DFT results

At the strained cells' stresses (r²SCAN+rVV10) level, PbSnTe2 (space group R-3m, #166) shows a longitudinal modulus, as AMSET was given it of 85 GPa.

At the r²SCAN level, SnSb4As3 (space group R3m) shows a volume of 27.7 Å³/atom.

At the Boltzmann equation in PET-MAD, on a structure that the potential relaxed and DFT didn't level, Zn2SnAs2Se (space group I-4m2) (temperature: 300) shows a share of the lattice thermal conductivity that is tunnelling between modes at 300 K by the Boltzmann equation in a learned potential of 0.55 %, a share of the heat-carrying phonons' scattering that is by four-phonon collisions at 300 K by the Boltzmann equation in a learned potential of 10.4 %, a free path beyond which half of the heat is carried at 300 K by the Boltzmann equation in a learned potential of 166.6 nm, a lattice thermal conductivity along a at 300 K by the Boltzmann equation in a learned potential of 16.62 W/(m K), a lattice thermal conductivity along b at 300 K by the Boltzmann equation in a learned potential of 16.62 W/(m K) and a lattice thermal conductivity along c at 300 K by the Boltzmann equation in a learned potential of 11.19 W/(m K).

At the r²SCAN level, Mg9Y (space group P-6m2, #187) shows a volume of 23.8 Å³/atom.

At the r²SCAN level, Pb3BiNiNb3O13 (space group Cc) shows a density of 7.70 g/cm³ and an energy above competing phases of 21 meV/atom.

According to Boltzmann equation in r²SCAN, tantalum borate (space group I41/amd, #141) (temperature: 300) has a mean lattice thermal conductivity at 300 K by the Boltzmann equation in r2SCAN of 45.99 W/(m K), a lattice thermal conductivity in its worst direction at 300 K by the Boltzmann equation in r2SCAN of 43.05 W/(m K), a ratio of the best direction's lattice thermal conductivity to the worst's at 300 K by the Boltzmann equation in r2SCAN of 1.20, a mean width of the phonons, as a share of their frequency, at 300 K by the Boltzmann equation in r2SCAN of 0.65 % and a share of the lattice thermal conductivity that is tunnelling between modes at 300 K by the Boltzmann equation in r2SCAN of 0.99 %.

According to HSE06, Ca10F16Se3 (space group Pmm2, #25) has a computed least direct gap of 2.37 eV.

At the r²SCAN level, CoFeNi6 (space group Fm-3m, #225) shows a net magnetic moment of 1.19 μB/atom.

At the r²SCAN+U level, NbO6Sr2V (space group I4/m, #87) shows a largest atomic moment of 1.44 μB, a magnetisation of 0.00 T and a lead of parallel spins over the best other order of -44 meV per magnetic atom.

According to r²SCAN, MnCrNbO6 (space group P42nm) has a formation energy of -2.47 eV/atom.

According to PBE0, beryllium chloride (space group I-43m, #217) has an electronic permittivity of 2.29, a lowest optical vibration at Γ of 77 cm⁻¹ and a highest vibration at Γ, with the longitudinal shift of 650 cm⁻¹.

According to r²SCAN+rVV10, GeMg2S4 (space group Imma, #74) has a density of 2.96 g/cm³, an energy above competing phases of 167 meV/atom and a cohesive energy of 3.87 eV/atom.

At the r²SCAN+U level, AlCr4LiO8 (space group F-43m, #216) (temperature: 300) (remark: without scattering by spins) shows a lattice thermal conductivity in its best direction at 300 K by the Boltzmann equation in r2SCAN+U of 54.42 W/(m K), a mean lattice thermal conductivity with one isotope of each element at 300 K by the Boltzmann equation in r2SCAN+U of 55.14 W/(m K), a lattice thermal conductivity along a at 300 K by the Boltzmann equation in r2SCAN+U of 54.42 W/(m K), a lattice thermal conductivity along b at 300 K by the Boltzmann equation in r2SCAN+U of 54.42 W/(m K) and a lattice thermal conductivity along c at 300 K by the Boltzmann equation in r2SCAN+U of 54.42 W/(m K).

At the r²SCAN+rVV10 level, Sc2SeTe2 (space group R-3m, #166) shows a net magnetic moment of 0.00 μB/atom.

According to r²SCAN+rVV10, Ag2GeTe3 (space group Cmc21) has a formation energy of -0.05 eV/atom.

According to r²SCAN, As4Fe3Na4Ni (space group P-42m, #111) has a shear modulus of 30 GPa and a Young's modulus of 74 GPa.

According to HSE06, Gd3GaO6 (space group Cmc21) has a computed band gap of 5.28 eV.

According to PBEsol, Al6PdPt2 (space group P-3m1, #164) has a volume of 17.1 Å³/atom.

At the HSE06 level, lanthanum orthoantimonate (space group P21/c, #14) shows a volume of 13.7 Å³/atom.

According to r²SCAN, BaGeSi (space group Pnma, #62) has a density of 4.37 g/cm³, an energy above competing phases of 12 meV/atom and a cohesive energy of 4.06 eV/atom.

At the r²SCAN level, As2Ge3Te6 (space group Cm, #8) shows an electronic permittivity by r2SCAN of 56.96.

At the r²SCAN+U level, NiAlO2 (space group P21/m) shows a largest atomic moment of 0.96 μB, a magnetisation of 0.00 T and a lead of parallel spins over the best other order of -26 meV per magnetic atom.

According to r²SCAN+rVV10, the Al3As4In(11-23) surface (space group R3m, #160) has a surface energy of 0.96 J/m2.

At the r²SCAN level, the (100) surface of BeCdZn2P4 (space group P21) shows a surface energy of 0.69 J/m2.

According to HSE06, Cr11Cs2Rb8Te16 (space group Cm, #8) has a computed least direct gap of 1.57 eV.

At the r²SCAN+rVV10 level, K5OCl (space group C2/c) shows a net magnetic moment of 0.00 μB/atom.

At the r²SCAN+U level, Cu2O3Pd (space group Cccm, #66) (temperature: 300) (remark: without scattering by spins) shows a lattice thermal conductivity in its best direction at 300 K by the Boltzmann equation in r2SCAN+U of 59.08 W/(m K), a mean lattice thermal conductivity with one isotope of each element at 300 K by the Boltzmann equation in r2SCAN+U of 53.66 W/(m K), a lattice thermal conductivity along a at 300 K by the Boltzmann equation in r2SCAN+U of 59.08 W/(m K), a lattice thermal conductivity along b at 300 K by the Boltzmann equation in r2SCAN+U of 44.56 W/(m K) and a lattice thermal conductivity along c at 300 K by the Boltzmann equation in r2SCAN+U of 49.92 W/(m K).

At the PBEsol level, Bi2La (space group C2/m, #12) shows a logarithmic mean energy of the phonons that couple of 8.1 meV, a London penetration depth without defects of 50 nm, a coherence length without defects of 6101 nm and a product of λ and the phonons' mean square energy of 36 meV².

According to r²SCAN, Ag4O4S (space group I-42m, #121) has a volume of 15.4 Å³/atom.

At the r²SCAN level, CoH8Ni3 (space group Pm-3m, #221) (remark: the magnetic order is undecided) shows a net magnetic moment of 0.00 μB/atom.

According to r²SCAN, In5O12Sc3 (space group R-3, #148) has a formation energy of -2.58 eV/atom.

At the r²SCAN level, In2Pt3S2 (space group R-3m, #166) shows a formation energy of -0.49 eV/atom.